Task: estimate the r²SCAN result for Ta3W2Rh (P4/mmm).
Answer: bare conduction-electron plasma energy Ep 4.55 eV, lowest principal unscreened plasma frequency 3.89 eV, position of the lowest plasmon resonance 23.21 eV, plasmonic FOM (−Re ε/Im ε) at 633 nm 0.11, solar energy absorption of an opaque layer 36 % and visible light transmission (VLT) through a 10 nm film 15 %

Q: What does r²SCAN give for NiZnGe (I4/mmm, no. 139)?
A: The bare conduction-electron plasma energy Ep is 6.08 eV, the lowest principal unscreened plasma frequency is 5.56 eV, the position of the lowest plasmon resonance is 15.84 eV, the plasmonic FOM (−Re ε/Im ε) at 633 nm is 0.51, the solar energy absorption of an opaque layer is 38 % and the visible light transmission (VLT) through a 10 nm film is 31 %.